DFT results

vacuum-separated Hf0.5Zr0.5O2 (-111) slab containing 6 cation layers and constructed from the monoclinic structure (space group P21/c), Hf and Zr in alternate planes, bare, doped with 1 Ta for Hf and 1 N for O per 44 Å² cell, dopants in the middle layers by LDA on r2SCAN+rVV10 geometries (remark: not checked against measurements) => solution energy for uptake of monoclinic TaON and release of monoclinic HfO2 0.530 eV per Ta, absolute change in vacuum-level offset upon doping 0.14 eV